With r2SCANh, we obtain for La12Ag3InGe4S28 [P3] (no spin) an E_form of -1.78 eV/atom.
Calculations on cubic Cu3Ti [Fm-3m, #225] with r2SCAN+rVV10 yield an E_form of -0.07 eV/atom.